## diamond cubic Si (space group Fd-3m), interstitial Mn, charge 0, spin 3/2, about C3v symmetry, nucleus: Si with 4 Si at 2.34 to 2.40 Å and 1 Mn at 2.78 Å, 2.78 Å from the atom with the most spin, mean of 3 alike
HSE06 results
atomic spin population (Voronoi partitioning): -0.047 electrons
s-projected spin magnetization within the atom's PAW sphere: 0.001 electrons
p-projected spin magnetization within the atom's PAW sphere: -0.014 electrons